Computed values

formula	space group	case	theory	remark	result
Cu6Sn5	C2/c	dilute Si solute	r²SCAN	it replaces Sn; with a chemical potential of 0.0 eV for the replaced atom	enthalpy of solution from the pure element 0.48 eV
C12H12Br2N2Zn	P-1, No. 2	(01-1) surface, outermost layer H (out of CH3), subsurface CH (out of ZnCH2), a half layer of C, N, 2 H (out of 3 H) and CH, from the bulk band edges	HSE06	-	ionization potential (IP) 6.76 eV
YSeO3F	P21/m, No. 11	(100) surface, outermost layer F, subsurface Se, from the bulk band edges	r²SCAN	-	CBM depth below vacuum 3.02 eV
BaAs3	C2/m, No. 12	isolated Hf solute atom	r2SCAN+rVV10	it replaces Ba	solution energy referenced to the solute chemical potential at saturation 2.97 eV; ΔV -15.2 Å³ per solute atom
AgLi2Sb	F-43m, No. 216	(331) surface, outermost layer a half layer of Li, subsurface Li and Sb, from the bulk band edges	r²SCAN	-	CBM depth below vacuum 2.63 eV
ZnGaInO4	P2/m, No. 10	Hf–Mg complex (Hf_In–Mg_Zn), alloy with ordered site occupancy	HSE06	shallow levels aren't counted	q (only stable state) 1 e
MoS2	-	N migration by the vacancy mechanism, bulk 2H, on S's site, paired with a vacancy of S, charge +1	HSE06	In r2SCAN, at the highest saddle, a mostly empty level lies below the host's valence edge, so the defect may not quite hold this charge there; this method missed its lab check	migration energy within the (0 0 1) plane 3.49 eV
Ti3HfN4	Pm-3m, No. 221	(110) surface, outermost layer a half layer of Ti2N2, subsurface HfTiN2	r²SCAN	-	change in distance of the outermost Ti atoms from the slab midplane on relaxation -0.30 Å; change in distance of the outermost N atoms from the slab midplane on relaxation -0.08 Å
Cu2HgSnTe0.4S3.6	I-42m	random alloy	HSE06	-	calculated band gap Eg 0.66 eV
Bi2O6S	C2/c, No. 15	neutral missing S atom (V_S), μ_S at the S-rich limit	r²SCAN	-	total magnetic moment change ΔM 0.0 μB
InZnAsTe	R3m, No. 160	As antisite on the Te site (As_Te)	DD-RSH-CAM	-	charge-state transition level (0/-1) referenced to the VBM 0.04 eV; charge-state transition level (0/-1) under the CBM 1.18 eV
Ba19In9N9	C2/m	(100) surface, ending in half a plane of Ba over BaIn3	r2SCAN+rVV10	-	half the trace of the surface stress tensor (tensile positive) 0.5 N/m
CuGeSiP3	Cm, No. 8	(001) surface, outermost layer Cu, subsurface P	r²SCAN	-	E_vac − EF 4.59 eV
LiRbF2	C2/c, No. 15	(110) surface, outermost layer Li, subsurface F	r²SCAN	-	energy of filled surface states above the top of the valence band 0.47 eV; half the trace of the surface stress tensor (tensile positive) 0.3 N/m
SrSeO4	P21/c, No. 14	substitutional Na on the Sr site (Na_Sr)	r2SCAN with HSE06 band edges	-	zero-phonon line for electron capture in charge state 0 4.37 eV; reorganization energy for electron capture by the q = 0 defect 1.41 eV; average phonon energy ⟨ħω⟩ for electron trapping at a defect of charge 0 57 meV; lower-bound estimate of the Huang–Rhys parameter S for electron trapping in charge state 0 24.7; classical barrier for nonradiative electron capture in the 0 charge state 1.56 eV; luminescence band maximum for radiative capture of an electron by the defect with charge 0 2.96 eV
Ni3MgB2	P6422, No. 181	neutral missing Mg atom (V_Mg), μ_Mg at the Mg-rich limit	r²SCAN	-	defect formation enthalpy ΔHf 1.82 eV
CaF2	Fm-3m, No. 225	Y–F complex (Y_Ca–F_i)	r²SCAN	the host may rearrange around Y_Ca–F_i(-1); the host may rearrange around Y_Ca–F_i(-2)	charge-state transition level (-1/-2) referenced to the VBM 8.20 eV
SnAlCuSe4	I-4, No. 82	missing Sn atom (V_Sn), in the growth limit that most favours this defect	r2SCAN+rVV10 with HSE06 band edges	further charges may be stable	defect formation energy at the valence band maximum (q = +2) 1.59 eV; defect formation energy at the valence band maximum (q = +1) 2.06 eV; defect formation energy at the valence band maximum (q = 0) 1.43 eV; defect formation energy at the valence band maximum (q = -2) 4.01 eV; defect formation energy at the valence band maximum (q = -3) 5.90 eV; defect formation energy at the valence band maximum (q = -4) 7.60 eV
Ni5SbTe2	I4/mmm	-	r2SCAN+rVV10	-	single-layer strain on separation from the parent crystal 0.0 %; bulk interlayer spacing 9.48 Å; d_min (interlayer, atom to atom) 3.85 Å
Ga2TeSe4	I4/m, No. 87	substitutional F on the Se site (F_Se), in the growth limit that most favours this defect	r2SCAN+rVV10 with HSE06 band edges	-	defect formation energy at the valence band maximum (q = +1) 0.53 eV; defect formation energy at the valence band maximum (q = 0) 1.89 eV; defect formation energy at the valence band maximum (q = -1) 2.89 eV
olivine-type Mg2SiS4	Pnma, No. 62	-	r²SCAN	-	formation energy relative to the convex hull 0.0 meV per atom; crystal binding energy relative to isolated atoms 4.17 eV atom⁻¹; crystal density 2.43 g/cm3
Mo2O11P2	Pnma, No. 62	missing O atom (V_O), 4c site at fractional coordinates (0.05, 0.25, 0.08), growth optimized for forming this defect	r2SCAN with HSE06 band edges	further charges may be stable	defect formation energy at the valence band maximum (q = +2) -3.59 eV; defect formation energy at the valence band maximum (q = +1) -1.66 eV; defect formation energy at the valence band maximum (q = 0) 1.65 eV
CuSb6O16S2	P-1, No. 2	(010) surface, outermost layer 2 O, subsurface Sb	r2SCAN+rVV10	-	magnetic moment within the atomic spheres of the uppermost Cu atoms 0.65 μB
Be2CdSe3	Fdd2, No. 43	H interstitial defect (H_i)	DD-RSH-CAM	-	charge-state transition level (+1/-1) referenced to the VBM 1.85 eV; charge-state transition level (+1/-1) under the CBM 2.00 eV